Computed values

| compound | symmetry | system | theory | remark | near-Fermi-level density of states (DOS, window half-width ≈ 0.4 eV) [states/eV per atom] |
|---|---|---|---|---|---|
| Sr2Ir4GeSb3 | P-4m2 | neutral Sb vacancy (4-fold site), 30-atom cell | r²SCAN+SOC | doubtful: the average over energy may be far from the value at the Fermi level itself, and can even change the other way | 0.487 |